DFT results

| compound | space group | method | result |
|---|---|---|---|
| trigonal Cu₂CeRbP₂ | P3̄m1, No. 164 | r2SCAN | intraband plasma frequency 0.90 eV; root mean square (RMS) electron velocity on the Fermi surface 1.54 ×10⁵ m/s; interconnect figure of merit ρλ 129 ×10⁻¹⁶ Ω m²; plasma frequency along the direction where it is lowest 0.19 eV; largest principal plasma frequency 1.10 eV; resistivity × MFP along the best axis 87.3 ×10⁻¹⁶ Ω m² |
| Mn2FeZnN | P4/mmm | r2SCAN | intraband plasma frequency 1.74 eV; root mean square (RMS) electron velocity on the Fermi surface 2.60 ×10⁵ m/s; interconnect figure of merit ρλ 45.8 ×10⁻¹⁶ Ω m²; plasma frequency along the direction where it is lowest 1.67 eV; largest principal plasma frequency 1.86 eV; resistivity × MFP along the best axis 38.2 ×10⁻¹⁶ Ω m² |
| orthorhombic In₃Cu₂Sr | Cmcm, No. 63 | r2SCAN | intraband plasma frequency 2.80 eV; root mean square (RMS) electron velocity on the Fermi surface 5.62 ×10⁵ m/s; interconnect figure of merit ρλ 38.8 ×10⁻¹⁶ Ω m²; plasma frequency along the direction where it is lowest 1.88 eV; largest principal plasma frequency 3.38 eV; resistivity × MFP along the best axis 29.2 ×10⁻¹⁶ Ω m² |
| orthorhombic Mg₂Ca₄Sr | Cmmm, No. 65 | r2SCAN | intraband plasma frequency 3.45 eV; root mean square (RMS) electron velocity on the Fermi surface 3.86 ×10⁵ m/s; interconnect figure of merit ρλ 17.5 ×10⁻¹⁶ Ω m²; plasma frequency along the direction where it is lowest 2.93 eV; largest principal plasma frequency 3.77 eV; resistivity × MFP along the best axis 15.1 ×10⁻¹⁶ Ω m² |
| Ba2MgPt4Ga3 | P-4m2 | r2SCAN | intraband plasma frequency 4.47 eV; root mean square (RMS) electron velocity on the Fermi surface 6.03 ×10⁵ m/s; interconnect figure of merit ρλ 15.5 ×10⁻¹⁶ Ω m²; plasma frequency along the direction where it is lowest 3.59 eV; largest principal plasma frequency 4.86 eV; resistivity × MFP along the best axis 12.9 ×10⁻¹⁶ Ω m² |
| tetragonal Sn₄Pd₁₅Fe | P4/mmm, No. 123 | r2SCAN | intraband plasma frequency 2.42 eV; root mean square (RMS) electron velocity on the Fermi surface 2.97 ×10⁵ m/s; interconnect figure of merit ρλ 29.6 ×10⁻¹⁶ Ω m²; plasma frequency along the direction where it is lowest 2.00 eV; largest principal plasma frequency 2.61 eV; resistivity × MFP along the best axis 25.8 ×10⁻¹⁶ Ω m² |
| orthorhombic InCo₂Y₆ | Immm, No. 71 | r2SCAN | intraband plasma frequency 1.53 eV; root mean square (RMS) electron velocity on the Fermi surface 1.84 ×10⁵ m/s; interconnect figure of merit ρλ 42.0 ×10⁻¹⁶ Ω m²; plasma frequency along the direction where it is lowest 1.28 eV; largest principal plasma frequency 1.74 eV; resistivity × MFP along the best axis 34.3 ×10⁻¹⁶ Ω m² |
| EuAuAl6 | P4/mmm | r2SCAN | intraband plasma frequency 3.82 eV; root mean square (RMS) electron velocity on the Fermi surface 6.80 ×10⁵ m/s; interconnect figure of merit ρλ 24.3 ×10⁻¹⁶ Ω m²; plasma frequency along the direction where it is lowest 3.66 eV; largest principal plasma frequency 3.90 eV; resistivity × MFP along the best axis 23.9 ×10⁻¹⁶ Ω m² |
| Na3CrTi2S6 | C2/m | r2SCAN | intraband plasma frequency 1.48 eV; root mean square (RMS) electron velocity on the Fermi surface 2.19 ×10⁵ m/s; interconnect figure of merit ρλ 51.9 ×10⁻¹⁶ Ω m²; plasma frequency along the direction where it is lowest 0.46 eV; largest principal plasma frequency 2.09 eV; resistivity × MFP along the best axis 26.7 ×10⁻¹⁶ Ω m² |
| tetragonal GaIn₄Ag₃La₂ | P4̄m2, No. 115 | r2SCAN | intraband plasma frequency 4.39 eV; root mean square (RMS) electron velocity on the Fermi surface 6.60 ×10⁵ m/s; interconnect figure of merit ρλ 18.0 ×10⁻¹⁶ Ω m²; plasma frequency along the direction where it is lowest 3.39 eV; largest principal plasma frequency 4.82 eV; resistivity × MFP along the best axis 15.0 ×10⁻¹⁶ Ω m² |
| hexagonal Co₃MnY₂ | P6₃/mmc, No. 194 | r2SCAN | intraband plasma frequency 3.12 eV; root mean square (RMS) electron velocity on the Fermi surface 2.96 ×10⁵ m/s; interconnect figure of merit ρλ 17.4 ×10⁻¹⁶ Ω m²; plasma frequency along the direction where it is lowest 3.11 eV; largest principal plasma frequency 3.16 eV; resistivity × MFP along the best axis 16.8 ×10⁻¹⁶ Ω m² |
| rhombohedral Y₈GeAs₃Te₃ | R3̄m, No. 166 | r²SCAN+rVV10 | intraband plasma frequency 2.84 eV; root mean square (RMS) electron velocity on the Fermi surface 4.64 ×10⁵ m/s; interconnect figure of merit ρλ 30.4 ×10⁻¹⁶ Ω m²; plasma frequency along the direction where it is lowest 2.31 eV; largest principal plasma frequency 3.07 eV; resistivity × MFP along the best axis 26.7 ×10⁻¹⁶ Ω m² |
| orthorhombic Cu₄Sc₃Si₄ | Immm, No. 71 | r2SCAN | intraband plasma frequency 3.17 eV; root mean square (RMS) electron velocity on the Fermi surface 5.41 ×10⁵ m/s; interconnect figure of merit ρλ 28.4 ×10⁻¹⁶ Ω m²; plasma frequency along the direction where it is lowest 2.38 eV; largest principal plasma frequency 3.79 eV; resistivity × MFP along the best axis 21.7 ×10⁻¹⁶ Ω m² |
| tetragonal GaIrNiLa₂ | P4/nmm, No. 129 | r2SCAN | intraband plasma frequency 3.01 eV; root mean square (RMS) electron velocity on the Fermi surface 3.50 ×10⁵ m/s; interconnect figure of merit ρλ 21.0 ×10⁻¹⁶ Ω m²; plasma frequency along the direction where it is lowest 1.82 eV; largest principal plasma frequency 3.46 eV; resistivity × MFP along the best axis 16.5 ×10⁻¹⁶ Ω m² |
| cubic InPt₄Ce | F4̄3m, No. 216 | r2SCAN | intraband plasma frequency 2.73 eV; root mean square (RMS) electron velocity on the Fermi surface 2.37 ×10⁵ m/s; interconnect figure of merit ρλ 19.2 ×10⁻¹⁶ Ω m² |
| monoclinic IrInO₄ | P2₁/c, No. 14 | r2SCAN | intraband plasma frequency 1.14 eV; root mean square (RMS) electron velocity on the Fermi surface 1.92 ×10⁵ m/s; interconnect figure of merit ρλ 78.2 ×10⁻¹⁶ Ω m²; plasma frequency along the direction where it is lowest 0.75 eV; largest principal plasma frequency 1.45 eV; resistivity × MFP along the best axis 53.9 ×10⁻¹⁶ Ω m² |